First-principles data

We ran r²SCAN shifted to the HSE06 gap on beta-carborundum and found that its refractive index at long wavelengths is 2.47, its electronic permittivity is 6.12, its refractive index at 589 nm is 2.54, its onset of direct absorption at 1 per μm is 5.72 eV, its calculated onset above band gap is 3.49 eV and its onset of direct absorption at 10 per μm is 5.82 eV. Measurements on it find a refractive index of 2.6525 (cubic, at 589 nm, 300 K, high purity, defect free) and an electronic permittivity of 6.38 (3C, 298 K).
When RbIn2NpBr6 (R3, No. 146) is calculated with r²SCAN+rVV10 shifted to the HSE06 gap, the refractive index at long wavelengths is 1.87, the electronic permittivity is 3.51, the refractive index at 589 nm is 1.92, the birefringence at long wavelengths is 0.009, the birefringence at 589 nm is 0.007 and the Abbe number is 24.
When V6O7F5 (P1, No. 1) is calculated with r²SCAN+U shifted to the HSE06 gap, the refractive index at long wavelengths is 2.44, the electronic permittivity is 5.98, the refractive index at 589 nm is 2.81, the birefringence at long wavelengths is 0.428, the birefringence at 589 nm is 0.536 and the onset of direct absorption at 1 per μm is 1.66 eV.
When Rb3Bi2NpS6 (C2/m, No. 12) is calculated with r²SCAN+rVV10 shifted to the HSE06 gap, the refractive index at long wavelengths is 2.44, the electronic permittivity is 5.96, the refractive index at 589 nm is 2.62, the birefringence at long wavelengths is 0.174, the birefringence at 589 nm is 0.234 and the onset of direct absorption at 1 per μm is 2.55 eV.